formula  space group  case  method  remark  electron effective mass [mₑ]
Mn₄Si₇  P4̄c2, no. 116  -1.6% axial strain in the [001] direction  HSE06  -  1.55
Cr₂Cu₂Ca₂TeS₅  Pm, no. 6  -  HSEsol  doubtful  0.68
B₂NP  Pmma, no. 51  -  r²SCAN+D3(BJ)  -  0.24
Ga4AlPN6  R3  -  PBEsol  -  0.49
ScSn2TaO6  Fm-3m  -  SCAN  -  0.27
AuAgCa₄O₆  Cmcm, no. 63  external pressure of 20 GPa  PBEsol  doubtful: the result may have an error that comes from the set-up or the analysis  0.62
HfZrPt2AlBi  I-4  -  r²SCAN  -  0.69
C₁₄H₈O₂  P2₁/c, no. 14  -  r²SCAN+D3(BJ)  -  2.87
alpha-germanium monosulfide  -  [100]–[010] shear strain: +1.8%  vdW-DF2  -  0.44
Cs₂SH₂Br₄  I4/mmm, no. 139  -  r²SCAN  -  0.61
Au5PS4Cl2  Cm  -  PBEsol  doubtful  0.44
CsB₃S₅  P1, no. 1  +3% axial strain in the [100] direction  PBEsol  -  1.10
InB₄PSb₄  I4̄, no. 82  -  mBJ  -  0.38
YKCs₂Br₆  Fm3̄m, no. 225  +1.2% biaxial strain parallel to (001)  r²SCAN  doubtful: two programs disagree under PBEsol  1.35
VKN₂  Fd3̄m, no. 227  -  r²SCAN  -  0.25
AlLuH₆  R3̄m, no. 166  external pressure of 6 GPa  optPBE-vdW  -  0.29
aluminum tantalate  P1, no. 1  lattice fixed to that of GaTaO₄  r²SCAN  doubtful  1.71
Zn₃MgS₄  P3m1, no. 156  -  vdW-DF-cx  -  0.18
beta-acetonitrile (C₂H₃N)  Cmc2₁, no. 36  -  r²SCAN+D3(BJ)  -  1.20
Ag₃KRb₂Sb₂  R3̄m, no. 166  (101̄0) plane strained biaxially by +2%, remaining dimensions unchanged  PBEsol  doubtful  0.34
ScIn₂B₂N₅  R3m, no. 160  lattice fixed to that of In₂GaB₂N₅  MS0  -  0.30
NaInHfF6  P312  +3% biaxial strain in the (10-10) plane, other dimensions held  PBEsol  -  0.75
Zn₄Cd₃SSe₆  Cm, no. 8  +0.75% axial strain in the [010] direction  r²SCAN  -  0.12
IBrCl₂  P1̄, no. 2  -  MVS  doubtful  0.68